Simulation summary

hexagonal La2O3 in P-3m1, Ni on La's site, charge -2, spin 1/2, about C1 symmetry, nucleus: La with 7 O at 2.37 to 2.75 Å, 4.63 Å from the atom with the most spin
functional: DD-PBE0 on HSE06 geometries
remark: hardly checked against measurements for such a metal; the isotropic part lacks core polarization
¹³⁹La Fermi contact hyperfine coupling: 13.7 MHz
lanthanum-139 axial hyperfine parameter b (with A∥ = a + 2b): 2.01 MHz